Calculated properties

When 1T-lithium vanadium disulfide (10-11) (outermost layer a half layer of Li, subsurface S) is calculated with r2SCAN meta-GGA, the magnetization integrated within the sphere around each topmost V atom is 1.26 Bohr magnetons. When a silver vacancy (V_Ag) in chalcopyrite silver gallium sulfide (under the most favorable growth conditions for the defect) is calculated with r²SCAN with HSE06 band edges, the midgap formation energy is 0.01 eV.